At the ωB97M-V//ωB97X-D3(BJ) level, the reactant complex of the gas-phase ligand exchange MoH2(EtCp)2 + AlCl3 → MoH(EtCp)2Cl + AlHCl2 (spin singlet) (remark: not checked against measurements) shows an enthalpy relative to the separated reactants at 298 K of -149.5 kJ mol⁻¹.
According to r2SCAN on HSE06 geometries, Br replacing O in monoclinic hafnia [P21/c] (charge 0, spin 1/2, on the O site with 3 Hf at a mean 2.08 Å, about C1 symmetry, nucleus: Hf with 7 O at 2.04 to 2.28 Å, 3.05 Å from the atom with the most spin) (remark: hardly checked against measurements for such a metal; the orbital term is left out, and may be large; the isotropic part lacks core polarization) has an isotropic component of the ¹⁷⁷Hf hyperfine tensor of -27.1 MHz and a dipolar ¹⁷⁷Hf hyperfine coupling constant T (A∥ = a_iso + 2T) of 5.62 MHz.